Calculations on an O atom (neighbours Ga at 1.82 Å (which has 4 O), In at 2.02 Å (6 O), Zn at 2.06 Å (5 O)) in a-InGaZnO4 cooled at a rate of 270 × 10¹² K/s (defect-free, melt-quenched sample 3, broadened by 1 eV, energy scale aligned to the experimental peak of ZnO) with r2SCAN with a full core hole (remark: not checked against measurements; a learned potential made the glass) yield a X-ray absorption cross-section σ at O K-edge peak 1 of 4 of 0.98 Mb, a σ_peak (O K-edge, 2nd of 4 peaks) of 0.81 Mb, an absolute height of the 3rd of 4 oxygen K-edge absorption peaks of 0.68 Mb and an O K-edge NEXAFS peak height (absolute cross section, 4th of 4 peaks) of 0.38 Mb.